DFT results

NiCoAs2S2 (No. 4); r²SCAN; net magnetization 0.17 μ_B/atom
SrMg12Zn23O36 (No. 8); r²SCANh; net magnetization 0.00 μ_B/atom